Simulation summary

compound	space group	functional	remark	formation energy [eV/atom]
tetragonal CaMgZn₂In	I4̄m2	DFT (PBEsol)	-	-0.2
rhombohedral K₃ScCl₆	R3̄	HSE06 hybrid DFT	-	-2.2
Hf5ZrC	Cm	AM05	doubtful: it includes the strain energy of another functional's geometry	-0.2
hexagonal Mo₂Al	P6₃/mmc	SevenNet-l3i5 (machine-learned potential)	-	0.0
cubic HfTaF₆	Fm3̄m	DFT-LDA	doubtful: a missing or small moment may come from starting with too little spin, or none	-3.1
NiCu2Sn2	P-6m2	DFT-LDA	doubtful: it includes the strain energy of another functional's geometry	-0.1
tetragonal Nb₂TaMo₃	P4mm	TM	-	-0.1
Sr2BaAl	P4mm	MS1	-	-0.1
monoclinic WNbS₂TeSe	Pm	LAK	doubtful: it includes the strain energy of another functional's geometry	-0.7
tetragonal TaRhPtMn	I4̄m2	optB88-vdW	doubtful: it includes the strain energy of another functional's geometry	-0.5
cubic MgCuP	F4̄3m	PET-OMAD-S (machine-learned potential)	-	-0.4
TiRuIrPt	Pmmm	HSE06 hybrid DFT	doubtful: it includes the strain energy of another functional's geometry	-0.8